AlKTe$_{2}$ [I4/mcm]; r²SCAN+rVV10; hydrogenic donor ionization energy E$_{D}$: 74.2 meV; hydrogenic donor radius: 11.6 Å; static dielectric constant for point-charge screening: 8.5
orthorhombic CaZrO3 [Pnma]; DFT-r2SCAN; electron polaron level below the CBM: 0.74 eV; energy gain on self-trapping of an excess electron: 0.05 eV; E$_{CBM}$ − E$_{level}$ for an electron self-trapped on zirconium: 0.74 eV